Computed values

We ran r2SCAN+rVV10 on BiIn3Te4 [I4/mmm] and found that its shear modulus is 14 GPa and its modulus of elasticity in tension is 39 GPa.
When ZrTeSe2 [Pnma] is calculated with r2SCAN+rVV10, the shear modulus is 24 GPa and the modulus of elasticity in tension is 58 GPa.
We ran r2SCAN+U on Ni17O4(AsO6)2(AsO4)4 [P2/m] and found that its shear modulus is 79 GPa and its modulus of elasticity in tension is 203 GPa.
When the silver magnesium cadmium selenide Ag2Mg2CdSe4 [R-3m] is calculated with r2SCAN+rVV10, the shear modulus is 31 GPa and the modulus of elasticity in tension is 82 GPa.